| crystal | case | theory | remark | result |
|---|---|---|---|---|
| isolated Cr⁰–Mn⁰ atom pair | lowest-energy electronic solution found, vs. two non-interacting atoms | scalar-relativistic MP2 | not checked against measurements; less sure, as one determinant describes the pair poorly; far from CCSD(T), as second order isn't enough | interaction energy (1.3 Å apart) -8.122 eV; interaction energy (1.4 Å apart) 2.242 eV |
| an isolated pair of neutral Ge and Sr atoms | lowest electronic state found, relative to the separate atoms | scalar-relativistic Hartree-Fock | not checked against measurements | interaction energy (2.2 Å apart) 2.267 eV; interaction energy (2.4 Å apart) 0.377 eV; interaction energy (2.6 Å apart) -0.640 eV |
| isolated Nb⁰–Ir⁰ atom pair | lowest-energy electronic solution found, vs. two non-interacting atoms | scalar-relativistic MP2 | not checked against measurements | interaction energy (0.4 Å apart) 7268.5 eV; interaction energy (0.45 Å apart) 5076.6 eV; interaction energy (0.5 Å apart) 3584.6 eV; interaction energy (0.6 Å apart) 1920.0 eV; interaction energy (0.7 Å apart) 1104.2 eV; interaction energy (0.8 Å apart) 649.4 eV |
| isolated Cd⁰–Ta⁰ atom pair | lowest-energy electronic solution found, vs. two non-interacting atoms | scalar-relativistic LDA | not checked against measurements | interaction energy (0.4 Å apart) 7821.3 eV; interaction energy (0.45 Å apart) 5393.0 eV; interaction energy (0.5 Å apart) 3809.8 eV; interaction energy (0.6 Å apart) 2054.2 eV; interaction energy (0.7 Å apart) 1173.1 eV; interaction energy (0.8 Å apart) 684.9 eV |